First-principles data

r2SCAN predicts that O interstitial near the amorphous Al2O3/amorphous SiO2 interface (0.3 Å into the amorphous SiO2 from interface 2, bonded to 1 Al + 1 O + 1 Si at charge 0, bonded to 3 Al at charge -2) (remark: one site in one model; a metastable level in HSE06; its depth differs with its charge; the same calculation in HSE06 missed its lab check) has a 0/-1 CTL referenced to the VBM of amorphous Al2O3 of 1.06 eV and a -1/-2 CTL referenced to the VBM of amorphous Al2O3 of 0.91 eV.